Calculated properties

With r²SCAN, we obtain for the 193Ir Mössbauer spectrum of IrWO6 in P21/c a quadrupole splitting ΔEQ of Ir of -0.10 mm/s, an EFG Vzz (Ir) of -0.60 ×10²¹ V/m² and an iridium electric field gradient (EFG) asymmetry parameter of 0.72.